First-principles data

## solid Al2(C6H15OSi)4H2 (C6H15OSi has SMILES CC(C)(C)[Si](C)(C)[O-]), molecular crystal, space group Pbcn, 4 formula units per primitive cell
rev-vdW-DF2 results
Al-O bond length (avg.): 1.802 angstrom
shortest intermolecular carbon–carbon contact distance: 3.41 angstrom
shortest non-bonded C...H distance between molecules: 2.91 angstrom
shortest intermolecular hydrogen–hydrogen contact distance: 2.34 angstrom